Calculated properties

When La₄AcNi₂Pd₂In (space group P2/m) is calculated with r2SCAN, the D_calc is 7.93 g/cm³, the E_hull (compound itself excluded from the hull) is 42 meV per atom, the atomisation energy per atom is 4.45 eV per atom and the electronic density of states at the Fermi level N(EF) is 0.79 per eV per atom.
When the yttrium nickel silicide YNi₅Si₂ (space group Immm) is calculated with r2SCAN, the D_calc is 6.95 g/cm³, the E_hull (compound itself excluded from the hull) is 34 meV per atom, the atomisation energy per atom is 5.17 eV per atom and the electronic density of states at the Fermi level N(EF) is 0.48 per eV per atom.
We ran r2SCAN+rVV10 on Li3BiO3 (space group R-3) and found that its D_calc is 5.08 g/cm³, its E_hull (compound itself excluded from the hull) is 64 meV per atom and its atomisation energy per atom is 4.03 eV per atom.
We ran r2SCAN on HfSi (space group I4/mmm) and found that its D_calc is 8.72 g/cm³, its atomisation energy per atom is 5.78 eV per atom and its electronic density of states at the Fermi level N(EF) is 0.40 per eV per atom. When HfSi (Pnma) is measured, the density is 10.28 g/cm³ (X-ray).
We ran r2SCAN on KGe2TaO7 (space group P-31c) and found that its D_calc is 4.50 g/cm³, its E_hull (compound itself excluded from the hull) is 42 meV per atom and its atomisation energy per atom is 5.60 eV per atom.
When Zr₃Ti₃Mo₄Te₃Se₇S₁₀ (space group P3) is calculated with r2SCAN, the D_calc is 4.74 g/cm³, the E_hull (compound itself excluded from the hull) is 20 meV per atom, the atomisation energy per atom is 4.78 eV per atom and the electronic density of states at the Fermi level N(EF) is 0.10 per eV per atom.
When HfTi₈Si₁₅O₄₈ (space group P1) is calculated with r2SCANh, the D_calc is 3.43 g/cm³ and the E_hull (compound itself excluded from the hull) is 53 meV per atom.
When LiIrGa2 (space group Fm-3m) is calculated with LDA, the D_calc is 10.64 g/cm³, the E_hull (compound itself excluded from the hull) is -15 meV per atom and the electronic density of states at the Fermi level N(EF) is 0.37 per eV per atom.